First-principles data

When a neutral Ta vacancy (site 3 of 3) in Ta3W3Mo in Cm (28-atom cell, from the pure elements) is calculated with BEEF-vdW (remark: doubtful: it includes the strain energy of another functional's geometry), the formation enthalpy is 3.8 eV.
When a neutral Be interstitial in BeCdSe2 in P-4m2 (32-atom cell, from the pure elements) is calculated with r2SCAN meta-GGA, the formation enthalpy is 2.7 eV.
When a neutral H interstitial in ZrCuGaGe in P4/nmm (32-atom cell, from the pure elements) is calculated with DFT-LDA (remark: doubtful: it includes the strain energy of another functional's geometry), the formation enthalpy is -0.2 eV.
We ran AM05 on a neutral K-site vacancy in RbKLi2Se2 in P4mm (48-atom cell, from the pure elements) (remark: doubtful: it includes the strain energy of another functional's geometry) and found that its formation enthalpy is 2.4 eV.